DFT results

CuNb (Cmcm) was studied in AM05, where its volume equals 14.4 Å³/atom.

CdAl₅ (P2/m, #10) was studied in PBE+D3, where its volume equals 17.2 Å³/atom.